DFT results

[HISS] HfZrO4 in Pc, Mg on Hf's site next to interstitial H, net spin 0 μB at charge +1 and 1 μB at charge 0 (remark: one charge is never the lowest (negative U)): total mass-weighted distortion ΔQ (+1/0) = 5.70 amu^½ Å, ΔR_max between charge states +1 and 0 = 0.99 Å
[HISS] beta-Si3N4 in P63/m, vacancy of N next to interstitial H, on the N site with 3 Si neighbours at a mean 1.73 Å, net spin 1 μB at charge +1 and 0 μB at charge 0, in a metastable form at charge +1 (remark: one charge is never the lowest (negative U)): total mass-weighted distortion ΔQ (+1/0) = 2.89 amu^½ Å, ΔR_max between charge states +1 and 0 = 0.36 Å
[DD-r2SCAN] corundum (Al2O3), technetium dopant on an aluminum site (Tc_Al), spin state with total moment 2 μB for defect charge 0 and 1 μB for defect charge -1: total mass-weighted distortion ΔQ (0/-1) = 1.03 amu^½ Å, ΔR_max between charge states 0 and -1 = 0.09 Å
[DFT-r2SCAN] zinc-blende GaSb in F-43m, Cr on Ga's site, net spin 3 μB at charge 0 and 4 μB at charge -1 (remark: may be a broken-symmetry spin state): total mass-weighted distortion ΔQ (0/-1) = 2.70 amu^½ Å, ΔR_max between charge states 0 and -1 = 0.10 Å
[DD-r2SCAN] wurtzite GaN, zinc–vacancy complex (Zn_Ga–V_N), spin state with total moment 1 μB for defect charge +1 and 0 μB for defect charge 0 (remark: one charge is never the lowest (negative U)): total mass-weighted distortion ΔQ (+1/0) = 3.65 amu^½ Å, ΔR_max between charge states +1 and 0 = 0.26 Å
[DFT-r2SCAN] 3C-CSi, iridium dopant on a silicon site (Ir_Si), spin state with total moment 0 μB for defect charge +1 and 1 μB for defect charge 0: total mass-weighted distortion ΔQ (+1/0) = 0.64 amu^½ Å, ΔR_max between charge states +1 and 0 = 0.05 Å
[DD-r2SCAN] monoclinic HfO2, carbon–vacancy complex (C_O–V_O), O sites with 4 Hf ligands, mean bond length 2.20 Å, and 4 Hf ligands, mean bond length 2.20 Å, net spin moment 1 μB when the charge is -1 and 0 μB when it is -2, metastable geometry at charge -1: total mass-weighted distortion ΔQ (-1/-2) = 2.75 amu^½ Å, ΔR_max between charge states -1 and -2 = 0.10 Å
[DFT-HSE06] monoclinic ZrO2 in P21/c, Ni on Zr's site, net spin 2 μB at charge -2 and 1 μB at charge -3: total mass-weighted distortion ΔQ (-2/-3) = 7.79 amu^½ Å, ΔR_max between charge states -2 and -3 = 0.94 Å
[DFT-r2SCAN] rutile GeO2 in P42/mnm, germanium-site vacancy (V_Ge), spin state with total moment 1 μB for defect charge -3 and 0 μB for defect charge -4: total mass-weighted distortion ΔQ (-3/-4) = 0.63 amu^½ Å, ΔR_max between charge states -3 and -4 = 0.03 Å
[DD-r2SCAN] cubic diamond (C), oxygen–vacancy complex (O_C–V_C), spin state with total moment 3 μB for defect charge -1 and 2 μB for defect charge -2 (remark: the spin is unsure): total mass-weighted distortion ΔQ (-1/-2) = 0.70 amu^½ Å, ΔR_max between charge states -1 and -2 = 0.16 Å
[DD-r2SCAN] zinc blende SeZn, hydrogen interstitial (H_i), spin state with total moment 1 μB for defect charge 0 and 0 μB for defect charge -1 (remark: one charge is never the lowest (negative U)): total mass-weighted distortion ΔQ (0/-1) = 8.03 amu^½ Å, ΔR_max between charge states 0 and -1 = 0.61 Å
[DFT-HSE06] zinc-blende GaAs in F-43m, Na on Ga's site, net spin 0 μB at charge 0 and 1 μB at charge -1 (remark: the spin is unsure; may be a broken-symmetry spin state): total mass-weighted distortion ΔQ (0/-1) = 5.01 amu^½ Å, ΔR_max between charge states 0 and -1 = 0.43 Å
[DFT-HSE06] alpha-quartz O2Si in P3221, fluorine–hafnium complex (F_O–Hf_Si), total magnetic moment 0 μB for q = +1 and 1 μB for q = 0, metastable configuration at q = +1 (remark: it has rearranged away from the named sites; one charge is never the lowest (negative U)): total mass-weighted distortion ΔQ (+1/0) = 6.41 amu^½ Å, ΔR_max between charge states +1 and 0 = 0.78 Å
[DFT-r2SCAN] beta-Ga2O3, oxygen self-interstitial (O_i), spin state with total moment 1 μB for defect charge +1 and 0 μB for defect charge 0: total mass-weighted distortion ΔQ (+1/0) = 3.06 amu^½ Å, ΔR_max between charge states +1 and 0 = 0.34 Å
[DFT-HSE06] bixbyite In2O3 in Ia-3, titanium–vacancy complex (Ti_In–V_In), at In sites with 6 O neighbors (average 2.18 Å) and 6 O neighbors (average 2.19 Å), spin moment 2 μB in the +2 charge state and 1 μB in the +1 charge state (remark: the same atoms are lower as another defect): total mass-weighted distortion ΔQ (+2/+1) = 2.87 amu^½ Å, ΔR_max between charge states +2 and +1 = 0.16 Å
[DFT-r2SCAN] wurtzite AlN, chromium dopant on an aluminum site (Cr_Al), spin state with total moment 3 μB for defect charge 0 and 4 μB for defect charge -1: total mass-weighted distortion ΔQ (0/-1) = 1.00 amu^½ Å, ΔR_max between charge states 0 and -1 = 0.12 Å
[HISS] GaInO4Zn in P2/m, nitrogen–zinc complex (N_O–Zn_Ga), cation-ordered structure, O site coordinated by 2 Ga + 2 Zn, average distance 1.99 Å, total magnetic moment 2 μB for q = 0 and 1 μB for q = -1, metastable configuration for q = -1 (remark: one charge is never the lowest (negative U); the pair isn't bound at some charges): total mass-weighted distortion ΔQ (0/-1) = 2.50 amu^½ Å, ΔR_max between charge states 0 and -1 = 0.15 Å
[DFT-HSE06] In_i near the a-HfO2/a-In3GaZn2O8 interface, 5.3 Å into the amorphous HfO2 from interface 1, bonded to 6 O at charge +3, bonded to 1 Hf + 4 O at charge +1 (remark: one site in one model; one charge is only metastable; includes a wider rearrangement of the stack; the defect moves or rebonds away from this site; not converged with the cell's size; its depth differs with its charge; this method missed its lab check; includes rebonding): mass-weighted distortion ΔQ (+3/+1) = 28.6 amu^½ Å
[DD-r2SCAN] rutile O2Ti, iridium dopant on a titanium site (Ir_Ti), spin state with total moment 2 μB for defect charge +3 and 3 μB for defect charge +2 (remark: the spin is unsure; depends on the cell's size): total mass-weighted distortion ΔQ (+3/+2) = 1.08 amu^½ Å, ΔR_max between charge states +3 and +2 = 0.06 Å